Calculated properties

Calculations on Pd2Pt6In (space group No. 44) (+0.75% (100) biaxial strain) with r2SCAN+SOC yield an electronic DOS in a window of about ±0.2 eV centered on the Fermi energy of 0.963 states/eV per atom.

Calculations on ordered Ta1.5Nb0.5Mo (space group No. 139) (I4/mmm atomic arrangement with 56% mixed pairs) with optB88-vdW (remark: doubtful: it includes the strain energy of another functional's geometry) yield an enthalpy of formation of -0.12 eV/atom.

Calculations on SrFeAlSe4 (space group No. 125) (under 3 GPa) with WC yield a total magnetic moment per atom of 0.63 μB/atom.

Calculations on Mo2S3 (dimolybdenum trisulfide) (space group No. 11) (+1.5% (001) biaxial strain) with DFT (r2SCAN) yield a distance from Mo to its farthest first-shell neighbor of 2.865 Å and a relative change in the (001) interplanar spacing of -1.155 %.

Calculations on Sc4P2SbAsO16 (space group Immm) (-2.4% uniaxial strain along [010]) with DFT (r2SCAN) yield a distance from Sb to its farthest first-shell neighbor of 2.048 Å and an average lateral strain of 0.208 %.

With DFT (r2SCAN), we obtain for MnFeCo4Ga2 (space group No. 123) (remark: without LO-TO splitting) an ω_max(Γ) of 304 1/cm.

Measurements on unstrained Al2SiO5 (andalusite, Pnnm) find a band gap of 9.2 eV (300 K, normal-incidence specular reflectance). With optPBE-vdW, we obtain for andalusite (Al2SiO5) (+1.8% shear, axes [100] and [001]) a calculated electronic band gap of 4.98 eV.

Calculations on ordered CdS0.25Se0.5Te0.25 (space group No. 123) (under 1.5 GPa) with OFR2 yield a calculated electronic band gap of 0.00 eV.